Computed values

Calculations on CH3CNC(ads) → CH2CNC(ads) + H(ads) on the Ru(0001) surface with harmonic transition-state theory on optB88-vdW//rev-vdW-DF2 (remark: the same calculation in rev-vdW-DF2 missed its lab check on barriers) yield a base-10 logarithm of the forward reaction rate constant in s⁻¹ at 200 °C of 9.0, a base-10 logarithm of the forward reaction rate constant in s⁻¹ at 300 °C of 9.7, a base-10 logarithm of the forward reaction rate constant in s⁻¹ at 400 °C of 10.2 and a log10 of the reverse reaction rate per site in s⁻¹ at unit coverages and 300 °C of 7.8.

Calculations on the reaction TiCl4* + AlH3* → AlH3Cl* + TiCl3* on Al-terminated γ-TiAl(110) with harmonic transition-state theory on rev-vdW-DF2 (remark: this method missed its lab check on barriers) yield a 200 °C forward rate constant per site at unit coverages, log10(k/s⁻¹) of 7.8, a 300 °C forward rate constant per site at unit coverages, log10(k/s⁻¹) of 8.6 and a 400 °C forward rate constant per site at unit coverages, log10(k/s⁻¹) of 9.2.